Computed values

At the r2SCAN+U shifted to the HSE06 gap level, CeSc(BO<sub>3</sub>)<sub>2</sub> [#148] shows a n<sub>∞</sub> of 1.75, a high-frequency relative permittivity of 3.05, a refractive index at 589 nm of 1.76, a Δn (long-wavelength limit) of 0.054, an optical anisotropy Δn (589 nm) of 0.056 and an Abbe number (ν<sub>d</sub>) of 67. At the r2SCAN shifted to the HSE06 gap level, Fr<sub>2</sub>Np<sub>3</sub>O<sub>8</sub>(TeO<sub>3</sub>)<sub>2</sub> [#2] shows a n<sub>∞</sub> of 1.83, a high-frequency relative permittivity of 3.36, a refractive index at 589 nm of 1.87, a Δn (long-wavelength limit) of 0.084, an optical anisotropy Δn (589 nm) of 0.093 and an Abbe number (ν<sub>d</sub>) of 30.